First-principles data

| Compound | Symmetry | Case | Method | Remark | Energy of formation [eV] |
|---|---|---|---|---|---|
| ScRu2Ge2 | I4/mmm | neutral Ge vacancy, 25-atom cell, from the pure elements | r²SCAN | doubtful: the cell, or its vacuum, may be too small for this result | 2.68 |
| rhombohedral TiTaC | R3m | neutral Ti antisite on the Ta site (Ti(Ta)) (site 1 of 2), 24-atom cell, from the pure elements | DFT-LDA | doubtful: it includes the strain energy of another functional's geometry | -0.29 |
| hexagonal Gd3CuSnS7 | P6_3 | neutral S-site vacancy (V(S)) (site 3 of 3), 24-atom cell, from the pure elements | r²SCAN | doubtful: it includes the strain energy of another functional's geometry | 3.96 |
| trigonal Hf2ZrS4Se2 | P3m1 | neutral S self-interstitial (S(i)), 36-atom cell, from the pure elements | SCAN+rVV10 | doubtful: it includes the strain energy of another functional's geometry | 1.16 |
| orthorhombic Ni3AgCu4 | Pmm2 | neutral Ni-site vacancy (V(Ni)) (next to 6 Cu and 6 Ni), 32-atom cell, from the pure elements | r²SCAN+rVV10 | doubtful: it includes the strain energy of another functional's geometry | 1.65 |
| tetragonal PtPdSi | P4/nmm | neutral Pt antisite on the Pd site (Pt(Pd)), 24-atom cell, from the pure elements | MACE-MPA-0 (machine-learned potential) | - | 0.15 |
| rhombohedral BiSb2Te4 | R-3m | neutral Sb antisite on the Te site (Sb(Te)) (3-fold site), 28-atom cell, from the pure elements | MS1 | doubtful: it includes the strain energy of another functional's geometry | 0.00 |
| orthorhombic AgRhSnS4 | Imma | neutral Rh-site vacancy (V(Rh)), 28-atom cell, from the pure elements | GGA-PBEsol | - | 4.24 |
| monoclinic Tl2PbHfS4 | C2/c | neutral S self-interstitial (S(i)), 32-atom cell, from the pure elements | HSE | doubtful: it includes the strain energy of another functional's geometry | 1.25 |
| LaMn2Al2C | P4/mmm | neutral Al vacancy, 24-atom cell, from the pure elements | r²SCAN+rVV10 | - | 1.48 |
| AuCu2SiS4 | I-42m | neutral Si vacancy, 32-atom cell, from the pure elements | HSE | doubtful: it includes the strain energy of another functional's geometry | 5.39 |
| rhombohedral ZnGeN2 (zinc germanium nitride) | R3m | neutral Ge antisite on the Zn site (Ge(Zn)), 28-atom cell, from the pure elements | LAK | doubtful: it includes the strain energy of another functional's geometry | 2.09 |
| tetragonal W2IrRh | I4/mmm | neutral Ir-site vacancy (V(Ir)), 32-atom cell, from the pure elements | PET-OMat-S (machine-learned potential) | - | 3.90 |
| trigonal Al6PAs3Sb2 | P3m1 | neutral Sb-site vacancy (V(Sb)) (site 1 of 2), 48-atom cell, from the pure elements | HSE | doubtful: it includes the strain energy of another functional's geometry | 3.17 |
| AgSn2TeSe3 | R-3m | neutral Ag vacancy, 28-atom cell, from the pure elements | GGA-PBEsol | - | 0.03 |
| tetragonal CdSiAs2 (cadmium silicon arsenide) | P-4m2 | neutral Cd-site vacancy (V(Cd)), 32-atom cell, from the pure elements | PET-OMat-S (machine-learned potential) | - | 0.60 |
| trigonal HfTiInN | P-3m1 | neutral Ti antisite on the In site (Ti(In)), 32-atom cell, from the pure elements | PET-MAD-S 1.6 (machine-learned potential) | - | 0.89 |
| Au3Ag4Sn2 | C2/m | neutral Sn-on-Ag antisite (next to 4 Ag, 4 Au and 4 Sn), 36-atom cell, from the pure elements | PET-OMAD-S (machine-learned potential) | - | 0.24 |
| orthorhombic RhPtAl2 | Cmmm | neutral Rh-site vacancy (V(Rh)), 32-atom cell, from the pure elements | r²SCAN | - | 2.27 |
| HfZrCS | P-6m2 | neutral S vacancy (next to 6 Zr), 32-atom cell, from the pure elements | MACE-MPA-0 (machine-learned potential) | - | 4.01 |
| tetragonal CaNi4Sb2 | P4_2/mnm | neutral H interstitial defect (H(i)), 28-atom cell, from the pure elements | MACE-MPA-0 (machine-learned potential) | - | -0.25 |
| rhombohedral Mg2Fe3P | R-3m | neutral Fe-site vacancy (V(Fe)), 24-atom cell, from the pure elements | GGA-PBEsol | not the ground state | 1.30 |
| orthorhombic V2TiMoS8 | Pmm2 | neutral Mo antisite on the vanadium site (Mo(V)) (site 1 of 2), 24-atom cell, from the pure elements | DFT-LDA | doubtful: it includes the strain energy of another functional's geometry | 0.22 |
| tetragonal La14InSn | P4/mmm | neutral In self-interstitial (In(i)), 32-atom cell, from the pure elements | vdW-DF2 | doubtful: it includes the strain energy of another functional's geometry | 1.42 |
| rhombohedral LaSc3O6 | R3 | neutral Sc-site vacancy (V(Sc)) (site 1 of 3), 40-atom cell, from the pure elements | r²SCAN | - | 13.90 |
| cubic Sr3AlO | Pm-3m | neutral H interstitial defect (H(i)), 40-atom cell, from the pure elements | DFT-LDA | doubtful: it includes the strain energy of another functional's geometry | -0.81 |
| YSiTe3 | - | neutral Si antisite on the Te site (Si(Te)) in a sheet, 40-atom cell, from the pure elements | r²SCAN | - | 3.38 |
| tetragonal Pt4GaSn | P4/mmm | neutral Pt antisite on the Sn site (Pt(Sn)), 24-atom cell, from the pure elements | SCAN | doubtful: it includes the strain energy of another functional's geometry | 2.44 |
| Cd3HgS3Se | Amm2 | neutral Hg-on-Se antisite, 32-atom cell, from the pure elements | SevenNet-l3i5 (machine-learned potential) | - | 2.22 |
| monoclinic Pb3Cd3S4Se2 | Cm | neutral Cd-site vacancy (V(Cd)) (next to 4 S), 36-atom cell, from the pure elements | DFT-LDA | - | 1.96 |
| trigonal ZnO (zinc oxide) | P3m1 | neutral O-site vacancy (V(O)) (site 1 of 6), 36-atom cell, O-rich | MACE-MPA-0 (machine-learned potential) | - | 4.27 |
| monoclinic YAg7Al5 | C2 | neutral Ag antisite on the Al site (Ag(Al)) (site 3 of 3), 26-atom cell, from the pure elements | r²SCAN | - | 0.37 |